Calculated properties

PET-OMat-S (machine-learned potential) predicts that neutral C at an interstitial site in W₂Si (#140) (24-atom supercell, Si-rich conditions) has a formation energy of 2.77 eV.

PBEsol gives Pb₃S₂I₂ (#12) (remark: without LO-TO splitting) a highest zone-center phonon frequency of 227 cm⁻¹.

HSE06 predicts that the (100) surface of WPt2Ni2 (C2/m) (9.0 Å film) has a density of states within about 0.2 eV of the Fermi level of 0.546 states/eV per atom.

r2SCAN predicts that a neutral C interstitial in HfZr3Al2C2 (P3m1) (32-atom cell, from the pure elements) has a formation energy of 0.94 eV.

HSE06 gives a (100) slab of SrRuPF (#129) (t_film = 10.0 Å) a theoretical band gap of 0.00 eV.

BLYP predicts that the (110) surface of CrRh4 (I4/m) (8.4 Å film) has a work function of 4.06 eV.

WC predicts that ordered Sc₃Hf₀.₅Zr₀.₅ (#25) has a theoretical band gap of 0.00 eV.

PBEsol predicts that a (100) slab of Hf₅In₂ (#12) (t_film = 18.9 Å) has a theoretical band gap of 0.00 eV.